DFT results

Compound; Case; Method; Remark; Distance between the attacked Hf and the leaving N [Å]; r(Hf_attacked–H_mol) for the molecule's attacking atom [Å]; Distance between the molecule's attacking and transferred hydrogen atoms [Å]; N(leaving)–H(transferred) distance [Å]
amorphous Hf2Si2O5N2; reaction Hf-N + H2 → Hf-H + H-N of one molecule with one Hf-N bond, at one 2.22 Å bond picked as typical, with the attacked Hf bonded to 3 O and 4 N, and the leaving N to 4 Hf at angles of 94°, 112° and 113° to the bond, with the molecule beside it, before it reacts; r²SCAN+rVV10; a learned potential made the glass; 2.22; 6.17; 0.76; 6.93